We ran r2SCAN on an In atom (bonded to 6 O; to 5 O without the defect; 3.48 Å from the defect) at interstitial H (charge -1; as H on metal; nearest metals Zn at 1.6 Å, Zn at 1.8 Å, Ga at 3.0 Å, Zn at 3.4 Å and Zn at 3.4 Å) in amorphous InGaZnO4 quenched at 3 K/ps (remark: such values missed their lab check, which had only other elements; a learned potential made the glass; usually not the lowest form at this charge; includes a lasting rearrangement of the glass) and found that its quadrupole coupling C_Q of ¹¹⁵In is 263 MHz and its field-gradient asymmetry η is 0.55.